According to DFT (PBEsol), cubic CoGeRuZn in F-43m has a lowest zone-center optical phonon frequency (negative if imaginary) of 176.7 cm-1.